{"compound": "CdHgS6Zn4", "space_group": "No. 156", "method": "DFT-r2SCAN", "remark": "without LO-TO splitting", "top zone-centre optical mode [cm^-1]": 337}
{"compound": "AlGaLaZn2", "space_group": "No. 44", "method": "DFT-r2SCAN", "remark": "without LO-TO splitting", "top zone-centre optical mode [cm^-1]": 270}
{"compound": "CaPd2Sn", "space_group": "No. 166", "method": "DFT-PBEsol", "remark": "without LO-TO splitting", "top zone-centre optical mode [cm^-1]": 228}
{"compound": "MgSe4Te", "space_group": "No. 13", "method": "DFT-PBEsol", "remark": "without LO-TO splitting", "top zone-centre optical mode [cm^-1]": 270}
{"compound": "GaAl5N3P3", "space_group": "P3m1", "method": "DFT-PBEsol", "remark": "without LO-TO splitting", "top zone-centre optical mode [cm^-1]": 716}
{"compound": "Ba2OBrI", "space_group": "C2/m", "system": "on the lattice of Sr2OBrI", "method": "DFT-r2SCAN", "remark": "without LO-TO splitting", "top zone-centre optical mode [cm^-1]": 437}
{"compound": "CuAu-ordered CuInTe2", "method": "DFT-PBEsol", "remark": "without LO-TO splitting", "top zone-centre optical mode [cm^-1]": 177}
{"compound": "BaErB2O6", "space_group": "R-3", "method": "SevenNet-0 (machine-learned potential)", "remark": "without LO-TO splitting", "top zone-centre optical mode [cm^-1]": 1065}
{"compound": "AgAlCu2", "space_group": "No. 187", "method": "PET-OMAD-S (machine-learned potential)", "remark": "without LO-TO splitting", "top zone-centre optical mode [cm^-1]": 325}
{"compound": "In2S2Se", "space_group": "Cc", "method": "DFT-r2SCAN", "remark": "without LO-TO splitting", "top zone-centre optical mode [cm^-1]": 353}
{"compound": "ordered Sn0.25Si0.75", "space_group": "No. 12", "method": "DFT-r2SCAN", "remark": "without LO-TO splitting", "top zone-centre optical mode [cm^-1]": 504}
{"compound": "WCo3Al2", "space_group": "P4/mmm", "method": "DFT-r2SCAN", "remark": "without LO-TO splitting", "top zone-centre optical mode [cm^-1]": 406}